First-principles data

Crystal & Symmetry & Method & Remark & net magnetization [Bohr magnetons per atom] \\
\hline
AcTh$_2$H$_6$ & #139 & r2SCAN+rVV10 & - & 0.00 \\
LiV$_3$O$_4$ & #139 & DFT-HSE06 & - & 0.00 \\
Na$_3$Ti$_6$NbO$_{16}$ & #11 & r2SCAN+rVV10 & - & 0.00 \\
LiSr(O$_2$)$_3$ & #148 & DFT-PBE & - & 0.38 \\
Cs$_2$AgLaF$_6$ & #225 & DFT-r2SCAN & - & 0.00 \\
Y$_2$MgSeS$_3$ & #63 & DFT-r2SCAN & - & 0.00 \\
SrLaFeTcO6 & P21 & DFT-r2SCAN & - & 0.00 \\
LuMn$_6$Al$_6$ & #44 & DFT-r2SCAN & - & 0.00 \\
lithium disilicate & #37 & DFT-r2SCAN & - & 0.00 \\
tetragonal Pb5Au2Tb & No. 123 & DFT-r2SCAN & 4f moments left out & 0.00 \\
CsAlF4 & I41/amd & DFT-HSE06 & - & 0.00 \\
MnO & I-4m2 & DFT-PBE & - & 0.00 \\
HgTa$_2$S$_4$ & #166 & r2SCAN+rVV10 & - & 0.00 \\
tetragonal MnNa2KH5 & No. 140 & DFT-r2SCAN & - & 0.00 \\
Mn$_2$Cu$_2$SbP & #99 & DFT-r2SCAN & - & 0.00 \\
K$_2$Cu$_3$(AsO$_4$)$_3$ & #82 & DFT-r2SCAN & the magnetic order is undecided & 0.20 \\
TlOsO$_3$ & #148 & vdW-DF-cx & - & 0.00 \\
LaReB4 & Cmmm & DFT-r2SCAN & - & 0.00 \\
Ca$_3$Mg$_5$Si$_4$ & #6 & DFT-r2SCAN & - & 0.00 \\
Mg$_2$MnPCl$_3$ & #156 & r2SCAN+rVV10 & - & 0.00 \\
Cs$_2$NiMnCl$_6$ & #164 & r2SCAN+U+rVV10 & the magnetic order is undecided & 0.00 \\
rubidium strontium fluoride & #161 & DFT-r2SCAN & - & 0.00 \\
CaGa$_2$As$_2$ & #166 & r2SCAN+rVV10 & - & 0.00 \\
Lu3Ir3Ga8 & Immm & DFT-r2SCAN & - & 0.00 \\
RbAuHfTe$_3$ & #2 & r2SCAN+rVV10 & - & 0.00 \\
LaFe2PN & Cmcm & DFT-r2SCAN & - & 0.00 \\
Sb$_2$SeS$_2$ & #4 & r2SCAN+rVV10 & - & 0.00 \\
HoTaOs$_2$ & #225 & DFT-PBE & 4f moments left out & 0.00 \\
CaAl$_2$O$_3$(TeO$_3$) & #146 & DFT-r2SCAN & - & 0.00 \\
KLiZnCl$_4$ & #82 & r2SCANh & - & 0.00 \\
monoclinic MnCo2NaO6 & No. 8 & r2SCAN+U & - & 0.00 \\
Li$_2$Y$_2$HgTeSe$_4$ & #156 & r2SCAN+D4 & - & 0.00 \\